Calculated properties

non-crystalline HfO2 with 6.7 surface OH groups per square nanometer, reaction C6H15OSi* + H2O → C6H16OSi + OH* at a full inhibitor layer of butyl(dimethylamino)dimethylsilane (bound by SiMe2(nBu)(NMe2) + H* → SiC6H15* + C2H7N; 2.5 per nm²), 1.19 nm² slab cell, gas phase at 10 Pa | transition-state theory on r2SCAN+rVV10 (remark: this method missed its lab check on layers' densities and losses; crowded by its periodic images; one patch of a glass that a learned potential made; other bonds change too; the loss may only thin the layer) | log10(r_net / s⁻¹) per site at 150 °C, competing reactions neglected -0.3 | log10(r_net / s⁻¹) per site at 250 °C, competing reactions neglected 1.6 | log10(r_net / s⁻¹) per site at 350 °C, competing reactions neglected 2.6 | log10(r_net / s⁻¹) per site at 450 °C, competing reactions neglected 3.1